DFT results

We ran r2SCAN on interstitial O atom in the vicinity of the a-Al<sub>2</sub>O<sub>3</sub>/a-InGa<sub>3</sub>Zn<sub>2</sub>O<sub>8</sub> interface (1.6 Å deep in the amorphous InGa<sub>3</sub>Zn<sub>2</sub>O<sub>8</sub> measured from interface #2, number of bonds: 1 to O for charge +2 e, 2 to Ga and 1 to Zn for charge -2 e) (remark: one site in one model; the glass itself may hold the carrier; the same calculation in HSE06 missed its lab check) and found that its ε(+1/0) − E<sub>VBM</sub>, a-InGa<sub>3</sub>Zn<sub>2</sub>O<sub>8</sub> is 0.63 eV.

We ran TASK on an O vacancy with added NH near the interface of amorphous HfO2 on amorphous InGa3Zn2O8 (0.2 Å into the amorphous HfO2 from interface 1) (remark: one site in one model; the glass itself may hold the carrier; the passivant doesn't stay bonded at the defect; includes a wider rearrangement of the stack; the same calculation in HSE06 missed its lab check) and found that its ε(+4/+3) − E<sub>VBM</sub>, a-InGa<sub>3</sub>Zn<sub>2</sub>O<sub>8</sub> is 2.47 eV and its ε(+3/0) − E<sub>VBM</sub>, a-InGa<sub>3</sub>Zn<sub>2</sub>O<sub>8</sub> is 1.72 eV.